Computed values

## Mo at the Σ11 (113)[1-10] symmetric tilt grain boundary in fcc Cu, one solute atom per 0.85 nm²
r2SCAN results
remark: only its sign was checked against measurements
Rice-Wang change in cleavage work per impurity atom (negative when embrittling), impurity left in place on cleavage: 0.59 eV
ΔW_sep (solute at its as-cleaved surface site): 0.11 J m⁻²

## C at the Ir(111)/β-Si3N4(0001) coincidence interface, one solute atom per 1.60 nm², matched at 25:3 surface cells, rotated by 30°, Si3N4 strained by 3.2% and 3.2%
r2SCAN results
remark: this method missed its lab check; an idealized interface, with no sites tried inside the Si3N4; includes a transfer of charge that parted faces wouldn't have
Rice-Wang ΔW_sep per solute, solute retained on the cleaved Si3N4 surface (< 0 embrittling): 1.37 eV
W_sep(segregated) − W_sep(clean) per unit area, solute on the Si3N4 fracture surface: 0.14 J m⁻²

## interstitial O at the coincidence interface of B20 CoSi(001) with Ti(0001), one solute atom per 1.15 nm², matched at 6:15 surface cells, rotated by 0°, Ti strained by 3.4% and -0.5%
PBEsol results
remark: the same calculation in r2SCAN missed its lab check; an idealized interface, with no sites tried inside the Ti; the partner has distorted; the interface was relaxed in a higher electronic state; the conductor would break within itself first
Rice-Wang ΔW_sep per solute, solute retained on the cleaved CoSi surface (< 0 embrittling): 1.95 eV

## Al-site Si at the commensurate RuAl(110)/TiN(111) heterointerface, Ti-terminated on the TiN side, one solute atom per 1.64 nm², matched at 13:21 surface cells, rotated by 11.3°, TiN strained by 1.7% and -1.2%
RPBE results
remark: the same calculation in r2SCAN missed its lab check; an idealized interface, with no sites tried inside the TiN; the conductor would break within itself first
Rice-Wang ΔW_sep per solute, solute retained on the cleaved RuAl surface (< 0 embrittling): 0.16 eV

## Mo at the (11-23)[1-100] symmetric tilt grain boundary in hcp Ru, one solute atom per 0.83 nm²
PBEsol results
remark: only its sign in r2SCAN was checked against measurements
Rice-Wang embrittlement energy per solute atom, signed negative for embrittlers and positive for cohesion enhancers, solute at its lowest-energy site on either fracture surface: 0.06 eV

## O at the coincidence interface of Ir(111) with O-terminated α-quartz SiO2(0001), one solute atom per 0.83 nm², matched at 13:4 surface cells, rotated by 13.9°, SiO2 strained by -0.4% and -0.4%
RPBE results
remark: the same calculation in r2SCAN missed its lab check; an idealized interface, with no sites tried inside the SiO2; the partner has distorted; the fracture surfaces are metastable; the bare oxygen-rich face may have a lower form
free-surface minus interface segregation energy per solute atom (Rice-Wang, negative = embrittling), with the solute on the Ir fracture surface: -1.06 eV

## interstitial O at the coincidence interface of tetragonal MoSi2(110) with Ti(0001), one solute atom per 0.71 nm², matched at 4:9 surface cells, rotated by 0.1°, Ti strained by 2.8% and 2.5%
RPBE results
remark: the same calculation in r2SCAN missed its lab check; an idealized interface, with no sites tried inside the Ti; the conductor would break within itself first
Rice-Wang ΔW_sep per solute, solute retained on the cleaved MoSi2 surface (< 0 embrittling): 0.94 eV

## interstitial N at the coincidence interface of Si-terminated CoSi2(111) with two sheets of graphene, one solute atom per 1.10 nm², matched at 3:7 surface cells, rotated by 10.9°, graphene strained by 0.1% and 0.1%
rev-vdW-DF2 results
remark: the same calculation in r2SCAN missed its lab check; an idealized interface, with no sites tried inside the graphene
Rice-Wang strengthening energy η per solute atom (η < 0 for embrittlement, solute on the graphene side after separation): 3.93 eV

## Al replacing Si at the coincidence-lattice interface between Ru(0001) and Si-terminated CoSi2(111), one solute atom per 0.86 nm², matched at 7:13 surface cells, rotated by 5.2°, Ru strained by 2% and 2%
r2SCAN results
remark: this method missed its lab check; an idealized interface, with no sites tried inside the Ru; the conductor would break within itself first
free-surface minus interface segregation energy per solute atom (Rice-Wang, negative = embrittling), with the solute on the Ru fracture surface: 1.77 eV
Δ(2γ_int), solute on the Ru fracture surface: 0.33 J m⁻²

## Cu on the Si site at the Σ11 (113)[1-10] symmetric tilt grain boundary in fluorite CoSi2, one solute atom per 0.94 nm²
r2SCAN results
remark: not checked against measurements; the host has moments that may be an artifact; the fracture surfaces are metastable
Rice-Wang change in cleavage work per impurity atom (negative when embrittling), impurity left in place on cleavage: 0.73 eV
ΔW_sep (solute at its as-cleaved surface site): 0.12 J m⁻²
ΔE_seg,surf vs substitutional site in bulk CoSi2, as-cleaved solute position, negative if bound: -0.53 eV

## Sb_Si at the Σ3 (111)[1-10] STGB in fluorite-structured NiSi2, one solute atom per 0.88 nm²
PBEsol results
remark: not checked against measurements
Rice-Wang embrittlement energy per solute atom, signed negative for embrittlers and positive for cohesion enhancers, solute at its lowest-energy site on either fracture surface: -0.50 eV

## O interstitial at the coincidence-lattice interface between tetragonal WSi2(110) and Si-terminated 3C-SiC(111), one solute atom per 0.71 nm², matched at 4:9 surface cells, rotated by 0.2°, SiC strained by -1.7% and -2.5%
PBEsol results
remark: the same calculation in r2SCAN missed its lab check; an idealized interface, with no sites tried inside the SiC
Rice-Wang ΔW_sep per solute, solute retained on the cleaved WSi2 surface (< 0 embrittling): -0.45 eV

## interstitial B at the coincidence interface of Si-terminated NiSi2(111) with Ti-terminated TiN(111), one solute atom per 0.88 nm², matched at 7:12 surface cells, rotated by 10.9°, TiN strained by -2.8% and -2.8%
PBEsol results
remark: the same calculation in r2SCAN missed its lab check; an idealized interface, with no sites tried inside the TiN; the conductor would break within itself first; a host atom has crossed to the other face
Rice-Wang ΔW_sep per solute, solute retained on the cleaved NiSi2 surface (< 0 embrittling): 0.46 eV

## Al replacing W at the (114)[1-10] STGB in C11b WSi2, one solute atom per 0.82 nm²
RPBE results
remark: not checked against measurements
Rice-Wang embrittlement energy per solute atom, signed negative for embrittlers and positive for cohesion enhancers, solute at its lowest-energy site on either fracture surface: -1.55 eV

## interstitial C at the Σ5 (310)[001] symmetric tilt grain boundary in θ-CuAl2, one solute atom per 0.91 nm²
PBEsol results
remark: not checked against measurements
Rice-Wang change in cleavage work per impurity atom (negative when embrittling), impurity left in place on cleavage: -0.39 eV

## interstitial N at the Σ3 (112)[1-10] symmetric tilt grain boundary in RhAl with the CsCl structure, one solute atom per 0.87 nm²
RPBE results
remark: not checked against measurements
Rice-Wang embrittlement energy per solute atom, signed negative for embrittlers and positive for cohesion enhancers, solute at its lowest-energy site on either fracture surface: -0.65 eV